monoclinic Cs3K2P4 (cesium potassium phosphide) in C2/m, #12 by r²SCAN+rVV10 => valence-band hole effective mass at an angle of 3° to c 1.2 m₀, effective mass of holes in the b direction 3.4 m₀, hole eff. mass (3° from bc-plane normal) 8.2 m₀
tetragonal Ba2HfVO6 (barium hafnium vanadium oxide) in I4/mmm, #139 by r²SCAN+U => in-plane (ab) hole effective mass 3.7 m₀, effective mass of holes in the c direction 18 m₀